formula	symmetry	case	method	remark	energy of formation [eV]
Sc4AuAg2In	#166	neutral Va_Ag, 32-atom cell, from the pure elements	PET-MAD-S 1.6 (machine-learned potential)	-	1.0
Ir5In2Sn5	I4mm	neutral Sn vacancy (site 1 of 2), 36-atom cell, from the pure elements	hybrid DFT (HSE06)	doubtful: it includes the strain energy of another functional's geometry	3.4